Calculated properties

According to SevenNet-l3i5 (machine-learned potential), ordered HfS₁.₄Se₀.₆ (P3m1) (remark: doubtful: it includes the strain energy of another functional's geometry) has a formation energy of -1.5 eV per atom.